Rb2PuCl6 (P-3m1), (10-10) surface, 12.5 Å film by DFT-PBEsol => ionization potential 5.17 eV